Computed values

clean Cu(111) compared with amorphous SiO2 with an OH density of 4.1 nm⁻², initial uptake of tetrakis(tert-butoxo)hafnium after the inhibitor acetic acid (100 Pa; a layer with a one-molecule gap in each cell wherever it stays), precursor at 10 Pa by transition-state theory on rev-vdW-DF2//r²SCAN+rVV10 (no better than guessing on published processes) (remark: this method missed its lab check on sticking probabilities; first steps on ideal surfaces, not a film's selectivity; one patch of a glass that a learned potential made; the slab has a lower form; this approach missed its lab check on selectivity; uptake on Cu(111) is rough; uptake on SiO2 may be too high) → log10 of the uptake rate ratio of Cu(111) to SiO2 at 150 °C -21.9